adsorbed cyclo-CH2CH2CH2CH2CH2 on the (110) surface of molybdenum
functional: optB88-vdW//rev-vdW-DF2
remark: the same calculation in rev-vdW-DF2 missed its lab check on binding energies
ΔG of adsorption at 200 °C and a pressure of 10 Pa, harmonic adsorbate model: 0.50 eV
ΔG of adsorption at 300 °C and a pressure of 10 Pa, harmonic adsorbate model: 0.74 eV
ΔG of adsorption at 400 °C and a pressure of 10 Pa, harmonic adsorbate model: 0.97 eV

SiH4 adsorbed on Si-terminated C49-TiSi2(021) (axes a < c < b)
functional: rev-vdW-DF2
remark: this method missed its lab check on binding energies
ΔG of adsorption at 200 °C and a pressure of 10 Pa, harmonic adsorbate model: 0.85 eV
ΔG of adsorption at 300 °C and a pressure of 10 Pa, harmonic adsorbate model: 1.06 eV
ΔG of adsorption at 400 °C and a pressure of 10 Pa, harmonic adsorbate model: 1.26 eV

dmbd adsorbed on Ru(10-15), dmbd: 2,3-dimethylbutadiene
functional: optB88-vdW//rev-vdW-DF2
remark: the same calculation in rev-vdW-DF2 missed its lab check on binding energies
ΔG of adsorption at 200 °C and a pressure of 10 Pa, harmonic adsorbate model: -1.76 eV
ΔG of adsorption at 300 °C and a pressure of 10 Pa, harmonic adsorbate model: -1.48 eV
ΔG of adsorption at 400 °C and a pressure of 10 Pa, harmonic adsorbate model: -1.20 eV

CO* on Al/Co-terminated CoAl(110)
functional: optB88-vdW//rev-vdW-DF2
remark: the same calculation in rev-vdW-DF2 missed its lab check on binding energies
ΔG of adsorption at 200 °C and a pressure of 10 Pa, harmonic adsorbate model: -1.06 eV
ΔG of adsorption at 300 °C and a pressure of 10 Pa, harmonic adsorbate model: -0.83 eV
ΔG of adsorption at 400 °C and a pressure of 10 Pa, harmonic adsorbate model: -0.60 eV

Pt(111) with adsorbed PF3
functional: r²SCAN+rVV10//rev-vdW-DF2
remark: the same calculation in rev-vdW-DF2 missed its lab check on binding energies
ΔG of adsorption at 200 °C and a pressure of 10 Pa, harmonic adsorbate model: -0.99 eV
ΔG of adsorption at 300 °C and a pressure of 10 Pa, harmonic adsorbate model: -0.73 eV
ΔG of adsorption at 400 °C and a pressure of 10 Pa, harmonic adsorbate model: -0.49 eV

TiBr3* on N/Ti-terminated TiN(100)
functional: r²SCAN+rVV10//rev-vdW-DF2
remark: the same calculation in rev-vdW-DF2 missed its lab check on binding energies
ΔG of adsorption at 200 °C and a pressure of 10 Pa, harmonic adsorbate model: -2.23 eV
ΔG of adsorption at 300 °C and a pressure of 10 Pa, harmonic adsorbate model: -1.94 eV
ΔG of adsorption at 400 °C and a pressure of 10 Pa, harmonic adsorbate model: -1.66 eV

CH3CH2NHCH3* on Ni/Si-terminated NiSi(111)
functional: rev-vdW-DF2
remark: this method missed its lab check on binding energies
ΔG of adsorption at 200 °C and a pressure of 10 Pa, harmonic adsorbate model: -0.23 eV
ΔG of adsorption at 300 °C and a pressure of 10 Pa, harmonic adsorbate model: 0.03 eV
ΔG of adsorption at 400 °C and a pressure of 10 Pa, harmonic adsorbate model: 0.29 eV

cyclo[CH2CH2CH2CH2CH2CH2CH2CH2] adsorbed on Rh(211)
functional: r²SCAN+rVV10//rev-vdW-DF2
remark: the same calculation in rev-vdW-DF2 missed its lab check on binding energies; the slab's lower magnetic state isn't used
ΔG of adsorption at 200 °C and a pressure of 10 Pa, harmonic adsorbate model: -0.08 eV
ΔG of adsorption at 300 °C and a pressure of 10 Pa, harmonic adsorbate model: 0.18 eV
ΔG of adsorption at 400 °C and a pressure of 10 Pa, harmonic adsorbate model: 0.43 eV

SiO* on Si-terminated Mo5Si3(110)
functional: optB88-vdW//rev-vdW-DF2
remark: the same calculation in rev-vdW-DF2 missed its lab check on binding energies
ΔG of adsorption at 200 °C and a pressure of 10 Pa, harmonic adsorbate model: -1.00 eV
ΔG of adsorption at 300 °C and a pressure of 10 Pa, harmonic adsorbate model: -0.75 eV
ΔG of adsorption at 400 °C and a pressure of 10 Pa, harmonic adsorbate model: -0.50 eV

N2(ads) on nitrogen-terminated ε-TaN(10-11)
functional: r²SCAN+rVV10//rev-vdW-DF2
remark: the same calculation in rev-vdW-DF2 missed its lab check on binding energies
ΔG of adsorption at 200 °C and a pressure of 10 Pa, harmonic adsorbate model: -0.82 eV
ΔG of adsorption at 300 °C and a pressure of 10 Pa, harmonic adsorbate model: -0.57 eV
ΔG of adsorption at 400 °C and a pressure of 10 Pa, harmonic adsorbate model: -0.32 eV

Si-terminated hexagonal MoSi2(10-11) with adsorbed C6H6
functional: rev-vdW-DF2
remark: this method missed its lab check on binding energies
ΔG of adsorption at 200 °C and a pressure of 10 Pa, harmonic adsorbate model: 0.60 eV
ΔG of adsorption at 300 °C and a pressure of 10 Pa, harmonic adsorbate model: 0.81 eV
ΔG of adsorption at 400 °C and a pressure of 10 Pa, harmonic adsorbate model: 1.02 eV

Ir(111) with adsorbed BHCl2
functional: rev-vdW-DF2
remark: this method missed its lab check on binding energies; some starts fell apart, so it may be short-lived
ΔG of adsorption at 200 °C and a pressure of 10 Pa, harmonic adsorbate model: 0.00 eV
ΔG of adsorption at 300 °C and a pressure of 10 Pa, harmonic adsorbate model: 0.26 eV
ΔG of adsorption at 400 °C and a pressure of 10 Pa, harmonic adsorbate model: 0.52 eV

HF* on Al-terminated Al3Ta(110)
functional: optB88-vdW//rev-vdW-DF2
remark: the same calculation in rev-vdW-DF2 missed its lab check on binding energies
ΔG of adsorption at 200 °C and a pressure of 10 Pa, harmonic adsorbate model: 0.61 eV
ΔG of adsorption at 300 °C and a pressure of 10 Pa, harmonic adsorbate model: 0.79 eV
ΔG of adsorption at 400 °C and a pressure of 10 Pa, harmonic adsorbate model: 0.97 eV

CH3I adsorbed on Al-terminated theta-CuAl2(001)
functional: rev-vdW-DF2
remark: this method missed its lab check on binding energies
ΔG of adsorption at 200 °C and a pressure of 10 Pa, harmonic adsorbate model: 0.54 eV
ΔG of adsorption at 300 °C and a pressure of 10 Pa, harmonic adsorbate model: 0.75 eV
ΔG of adsorption at 400 °C and a pressure of 10 Pa, harmonic adsorbate model: 0.96 eV

I adatom on Al/Rh-terminated RhAl(110)
functional: optB88-vdW//rev-vdW-DF2
remark: the same calculation in rev-vdW-DF2 missed its lab check on binding energies
ΔG of adsorption at 200 °C and a pressure of 10 Pa, harmonic adsorbate model: -2.07 eV
ΔG of adsorption at 300 °C and a pressure of 10 Pa, harmonic adsorbate model: -1.87 eV
ΔG of adsorption at 400 °C and a pressure of 10 Pa, harmonic adsorbate model: -1.67 eV

ScBr3 adsorbed on Al/Sc-terminated Al3Sc(111)
functional: r²SCAN+rVV10//rev-vdW-DF2
remark: the same calculation in rev-vdW-DF2 missed its lab check on binding energies
ΔG of adsorption at 200 °C and a pressure of 10 Pa, harmonic adsorbate model: -1.97 eV
ΔG of adsorption at 300 °C and a pressure of 10 Pa, harmonic adsorbate model: -1.70 eV
ΔG of adsorption at 400 °C and a pressure of 10 Pa, harmonic adsorbate model: -1.43 eV

HF on Si-terminated tetragonal WSi2(112)
functional: rev-vdW-DF2
remark: this method missed its lab check on binding energies
ΔG of adsorption at 200 °C and a pressure of 10 Pa, harmonic adsorbate model: 0.68 eV
ΔG of adsorption at 300 °C and a pressure of 10 Pa, harmonic adsorbate model: 0.87 eV
ΔG of adsorption at 400 °C and a pressure of 10 Pa, harmonic adsorbate model: 1.05 eV

W(110) with adsorbed WOF2
functional: r²SCAN+rVV10//rev-vdW-DF2
remark: the same calculation in rev-vdW-DF2 missed its lab check on binding energies
ΔG of adsorption at 200 °C and a pressure of 10 Pa, harmonic adsorbate model: -3.68 eV
ΔG of adsorption at 300 °C and a pressure of 10 Pa, harmonic adsorbate model: -3.40 eV
ΔG of adsorption at 400 °C and a pressure of 10 Pa, harmonic adsorbate model: -3.12 eV

CH3C(CH3)NH adsorbed on Si-terminated TaSi2(10-12)
functional: optB88-vdW//rev-vdW-DF2
remark: the same calculation in rev-vdW-DF2 missed its lab check on binding energies
ΔG of adsorption at 200 °C and a pressure of 10 Pa, harmonic adsorbate model: -0.32 eV
ΔG of adsorption at 300 °C and a pressure of 10 Pa, harmonic adsorbate model: -0.02 eV
ΔG of adsorption at 400 °C and a pressure of 10 Pa, harmonic adsorbate model: 0.27 eV

AlF2I* on Al/Ir-terminated IrAl(110)
functional: optB88-vdW//rev-vdW-DF2
remark: the same calculation in rev-vdW-DF2 missed its lab check on binding energies; a pose with a barely broken bond is lower; some starts fell apart, so it may be short-lived
ΔG of adsorption at 200 °C and a pressure of 10 Pa, harmonic adsorbate model: -1.28 eV
ΔG of adsorption at 300 °C and a pressure of 10 Pa, harmonic adsorbate model: -1.01 eV
ΔG of adsorption at 400 °C and a pressure of 10 Pa, harmonic adsorbate model: -0.74 eV

AlCl3* on Al-terminated Al3Ti(110)
functional: optB88-vdW//rev-vdW-DF2
remark: the same calculation in rev-vdW-DF2 missed its lab check on binding energies
ΔG of adsorption at 200 °C and a pressure of 10 Pa, harmonic adsorbate model: -0.80 eV
ΔG of adsorption at 300 °C and a pressure of 10 Pa, harmonic adsorbate model: -0.55 eV
ΔG of adsorption at 400 °C and a pressure of 10 Pa, harmonic adsorbate model: -0.30 eV

CH3CHNCH3 adsorbed on Si-terminated MnP-type RhSi(011) (axes b < a < c)
functional: RPBE//rev-vdW-DF2
remark: the same calculation in rev-vdW-DF2 missed its lab check on binding energies
ΔG of adsorption at 200 °C and a pressure of 10 Pa, harmonic adsorbate model: 0.68 eV
ΔG of adsorption at 300 °C and a pressure of 10 Pa, harmonic adsorbate model: 0.94 eV
ΔG of adsorption at 400 °C and a pressure of 10 Pa, harmonic adsorbate model: 1.19 eV

Al(CH3)F2* on Al/Ni-terminated NiAl(110)
functional: RPBE//rev-vdW-DF2
remark: the same calculation in rev-vdW-DF2 missed its lab check on binding energies
ΔG of adsorption at 200 °C and a pressure of 10 Pa, harmonic adsorbate model: 0.35 eV
ΔG of adsorption at 300 °C and a pressure of 10 Pa, harmonic adsorbate model: 0.62 eV
ΔG of adsorption at 400 °C and a pressure of 10 Pa, harmonic adsorbate model: 0.88 eV

HI adsorbed on Co/Si-terminated CoSi(100)
functional: r²SCAN+rVV10//rev-vdW-DF2
remark: the same calculation in rev-vdW-DF2 missed its lab check on binding energies; the slab's lower magnetic state isn't used
ΔG of adsorption at 200 °C and a pressure of 10 Pa, harmonic adsorbate model: 0.22 eV
ΔG of adsorption at 300 °C and a pressure of 10 Pa, harmonic adsorbate model: 0.44 eV
ΔG of adsorption at 400 °C and a pressure of 10 Pa, harmonic adsorbate model: 0.65 eV